| formula | symmetry | system | theory | remark | result |
|---|---|---|---|---|---|
| Hf6GaBi2 | P-62m | (10-10) surface, 6.6 Å film | LDA | - | density of states within about 0.2 eV of the Fermi level 1.117 states/eV per atom |
| ferroelectric LiTaO3 | R3c | Ga substituting for Ta, 12.5% Ga | PBEsol | - | net spin moment of the cell 2 μB; largest spin moment on one atom 0.471 μB |
| In2SeS | P2/m | (100) surface, 9.3 Å film | optPBE-vdW | doubtful: it includes the strain energy of another functional's geometry | surface energy 0.50 J/m² |
| hafnium rhodium germanide (HfRh₃Ge₂) | P6₃/mmc, No. 194 | (101̄0) surface, 3.7 Å film | PBEsol | - | work function 4.61 eV |